According to DFT-r2SCAN, the recoil ejection of O from the surface of pristine monoclinic HfO2(-111) (kick along the outward normal to the O atom, which has 4 O-Hf bonds to the surface and lies 1.94 Å below the highest atom, 1.31 nm² cell at 0 K) has a mean length of its O-Hf bonds to the surface (before the kick) of 2.17 Å, a Bader charge of the kicked O (before the kick) of -1.34 e and a mean Bader charge of the Hf bonded to it (before the kick) of 2.61 e.